Simulation summary

AlN, Hf_Al-O_N associate, charge state -2; r2SCAN; Bader charge on a single Al atom at 2.0 Å from the defect centre, the lower of 2 distinct values there: 2.12 e; partial charge q from Bader analysis of one Al atom 2.0 Å away from the defect center, the higher in signed value of 2 types there: 2.25 e; Bader partial charge q on one aluminum atom lying 2.5 Å from the defect center: 1.35 e; Bader partial charge q on one nitrogen atom lying 2.5 Å from the defect center: -2.23 e; Bader partial charge q on one nitrogen atom lying 2.7 Å from the defect center: -2.40 e; Bader partial charge q on one aluminum atom lying 2.9 Å from the defect center: 2.40 e
an extra Al atom in hydrogenated amorphous silicon carbonitride (SiCN:H) with 21% H, charge 0, mean over cells; r2SCAN (remark: the glass is a bond-switching model); Bader charge of Al at the transition state of migration: 1.42 e; strain energy of the amorphous host at the migration saddle point: 3.34 eV
bare Al(111) surface, surface Al atom (bonded to 7 Al, and to O of the adsorbate; 0.3 Å above the adsorbate-free surface's top heavy atom) beside intact adsorbed RuO4, adsorption density 0.91 nm⁻²; r2SCAN on r2SCAN+rVV10 geometries (remark: at best metastable, as a reacted form is lower); ground-state QTAIM charge of Al: 0.87 e; atoms-in-molecules (AIM) charge on Al with the core vacancy present and its charge counted: -0.31 e
bare Ta(110) surface, Al atom (in CH3Al; bonded to C, and to 4 Ta of the surface) of the adsorbed product of the step AlMe2* → AlMe* + Me* (earlier: AlMe3 monomer dissociates at its bond to Me), adsorption density 0.81 nm⁻²; r2SCAN on r2SCAN+rVV10 geometries (remark: the product may have lower forms); ground-state QTAIM charge of Al: 0.85 e; atoms-in-molecules (AIM) charge on Al with the core vacancy present and its charge counted: -0.04 e; increase in the adsorbate's Bader electron population with the core hole (an overestimate of the charge transfer): 1.70
hydroxylated (0001) surface of α-Al2O3 with OH coverages of 5.1 nm⁻² (terminal) and 5.1 nm⁻² (bridging), surface Al atom (bonded to 5 O; 1.6 Å below the adsorbate-free surface's top heavy atom) beside reacted BCl3 (split into BCl2 (on O) and Cl (on Al)), adsorption density 0.73 nm⁻²; r2SCAN on r2SCAN+rVV10 geometries (remark: other products may be lower); ground-state QTAIM charge of Al: 2.51 e; atoms-in-molecules (AIM) charge on Al with the core vacancy present and its charge counted: 2.98 e
hexagonal Ru (P63/mmc, no. 194), (0001) cleavage with Al replacing Ru atoms at the fracture plane, aluminum sheet concentration 7.9/nm², equivalent to 1 in every 2 primitive planar cells, neutral supercell, split at an interlayer distance of 2.13 Å and then relaxed, Al on the exposed face; r2SCAN (remark: r2SCAN probably overstates the clean faces' magnetism); q_Bader(Al): 1.42 e; d_min(Al-Ru): 2.655 Å; height h_Al above the highest host surface atom: 0.02 Å
tetragonal MoSi2 (I4/mmm, no. 139), (001) cleavage with Al replacing Si atoms at the fracture plane, C11b structure, Al sheet of 2.44 nm⁻² or 1 per 4 primitive surface cells, uncharged cell, fracture plane between atomic layers spaced 1.33 Å, Si outermost on each face, relaxed cleaved surface carrying the Al; r2SCAN; q_Bader(Al): 1.12 e; d_min(Al-Si): 2.576 Å; height h_Al above the highest host surface atom: 0.03 Å
MgO, Al_Mg-B_Mg associate, charge +2, atom: Al with 6 O at 1.92 to 2.05 Å, part of the defect; r2SCAN; Al Bader charge q (ground state): 2.51 e
TiN(111), with a full layer of NH in the places of the next N, Al atom (in C2H6Al; bonded to 2 C, and to 2 N of the surface) of the adsorbed product of the step N-H* + AlMe3 → N-AlMe2* + CH4, coverage 1.08 per nm²; r2SCAN on r2SCAN+rVV10 geometries (remark: an idealized termination; the product may have lower forms); ground-state QTAIM charge of Al: 2.33 e; atoms-in-molecules (AIM) charge on Al with the core vacancy present and its charge counted: 2.44 e; increase in the adsorbate's Bader electron population with the core hole (an overestimate of the charge transfer): 0.53
cubic RuSi (Pm-3m, no. 221), vacancy-assisted Al migration, substituting for Si, as a complex with a vacant Si site; r2SCAN; Bader atomic charge of aluminum in the transition-state configuration: 2.01 e; m_Al at the TS: 0 Bohr magnetons; transition-state relaxation volume: 1.1 Å^3; minimum Al-Ru distance at the transition state: 2.28 Å
cubic Sc2O3, Al_Sc-V_O associate, charge 0, on the Sc site with 6 O at 2.12 Å, atom: Al with 5 O at 1.90 to 1.97 Å, part of the defect; r2SCAN (remark: the vacancy's electrons may be shared out unevenly); Al Bader charge q (ground state): 2.29 e